Calculated properties

SrMg3Au3 (P63/m) by r2SCAN meta-GGA -> permittivity at 633 nm (ε1) -17, permittivity at 633 nm (ε2) 17
MgPtAu (Cmcm) by r2SCAN meta-GGA -> permittivity at 633 nm (ε1) -9.0, permittivity at 633 nm (ε2) 20
SrCaAgTe3 (Cmcm) by r2SCAN+rVV10 -> permittivity at 633 nm (ε1) 3.1, permittivity at 633 nm (ε2) 0.81
Zr3Ir2PdAl3 (P-62m) by r2SCAN meta-GGA -> permittivity at 633 nm (ε1) 4.2, permittivity at 633 nm (ε2) 27
Sr2NiAuSn4 (Amm2) by r2SCAN meta-GGA -> permittivity at 633 nm (ε1) 2.1, permittivity at 633 nm (ε2) 15
Ba2PdIn3 (Cm) by r2SCAN meta-GGA -> permittivity at 633 nm (ε1) -2.7, permittivity at 633 nm (ε2) 15
MgIr4Al3 (P4/mmm) by r2SCAN meta-GGA -> permittivity at 633 nm (ε1) 2.1, permittivity at 633 nm (ε2) 15
Sc8Si3Te4Se (R-3m) by r2SCAN meta-GGA -> permittivity at 633 nm (ε1) 3.9, permittivity at 633 nm (ε2) 14
Ti2RuB2 (P4/mbm) by r2SCAN meta-GGA -> permittivity at 633 nm (ε1) 11, permittivity at 633 nm (ε2) 24
Ti2WCo (P4/mmm) by r2SCAN meta-GGA -> permittivity at 633 nm (ε1) 2.3, permittivity at 633 nm (ε2) 23
ScZr2TiN4 (P2/m) by r2SCAN meta-GGA -> permittivity at 633 nm (ε1) -7.6, permittivity at 633 nm (ε2) 2.2
Sc4Rh3Pt (R-3m) by r2SCAN meta-GGA -> permittivity at 633 nm (ε1) -5.9, permittivity at 633 nm (ε2) 9.7
MgPdZn (Imma) by r2SCAN meta-GGA -> permittivity at 633 nm (ε1) -8.3, permittivity at 633 nm (ε2) 12
PdCu9Au2 (P4/mmm) by r2SCAN meta-GGA -> permittivity at 633 nm (ε1) -12, permittivity at 633 nm (ε2) 12
SrCaCuGa (Amm2) by r2SCAN meta-GGA -> permittivity at 633 nm (ε1) -7.8, permittivity at 633 nm (ε2) 9.9
La2Ni2Cu3 (C2/m) by r2SCAN meta-GGA -> permittivity at 633 nm (ε1) -1.8, permittivity at 633 nm (ε2) 18
Nb14WPt (Cmmm) by r2SCAN meta-GGA -> permittivity at 633 nm (ε1) -8.4, permittivity at 633 nm (ε2) 25
CaNpP2 (R-3m) by r2SCAN meta-GGA -> permittivity at 633 nm (ε1) 8.4, permittivity at 633 nm (ε2) 8.9
Bi10Se3 (R-3m) by r2SCAN+rVV10 -> permittivity at 633 nm (ε1) 12, permittivity at 633 nm (ε2) 36
Ba4TiNb3O12 (Im-3m) by r2SCAN+U -> permittivity at 633 nm (ε1) 0.46, permittivity at 633 nm (ε2) 0.26
Mg2Ir3Zn6 (C2/m) by r2SCAN meta-GGA -> permittivity at 633 nm (ε1) -0.24, permittivity at 633 nm (ε2) 14
Y3IrGa3 (C2/m) by r2SCAN meta-GGA -> permittivity at 633 nm (ε1) 1.3, permittivity at 633 nm (ε2) 14
MgPd4Ag4 (I4/mmm) by r2SCAN meta-GGA -> permittivity at 633 nm (ε1) -6.1, permittivity at 633 nm (ε2) 13
Ta (P63/mmc) by r2SCAN meta-GGA -> permittivity at 633 nm (ε1) 7.7, permittivity at 633 nm (ε2) 34
MgIn (I41/amd) by r2SCAN meta-GGA -> permittivity at 633 nm (ε1) -39, permittivity at 633 nm (ε2) 27
Rh5Ga4Sn (P4/mmm) by r2SCAN meta-GGA -> permittivity at 633 nm (ε1) 3.3, permittivity at 633 nm (ε2) 15
ScTiAl2 (P4/mmm) by r2SCAN meta-GGA -> permittivity at 633 nm (ε1) 2.0, permittivity at 633 nm (ε2) 17
ordered CaIn0.2Ga0.8 (P4/mmm) by r2SCAN meta-GGA -> permittivity at 633 nm (ε1) -12, permittivity at 633 nm (ε2) 12
Sc4Ga2Al5 (P2/m) by r2SCAN meta-GGA -> permittivity at 633 nm (ε1) 2.7, permittivity at 633 nm (ε2) 20
TiTa2Ru5B2 (P4/mbm) by r2SCAN meta-GGA -> permittivity at 633 nm (ε1) 29, permittivity at 633 nm (ε2) 28
Ti3Al4C6 (R-3m) by r2SCAN meta-GGA -> permittivity at 633 nm (ε1) 4.3, permittivity at 633 nm (ε2) 7.2
HgBiAs (Cmcm) by r2SCAN+rVV10 -> permittivity at 633 nm (ε1) -32, permittivity at 633 nm (ε2) 25